DFT results

When monoclinic Sr3Zn6Al3SiGe2 (space group C2, no. 5) is calculated with vdW-DF-cx (remark: doubtful: it includes the strain energy of another functional's geometry), the energy relative to the composition-weighted average of SrZn2AlSi and SrZn2AlGe in their Imm2 forms is 0.626 meV/atom.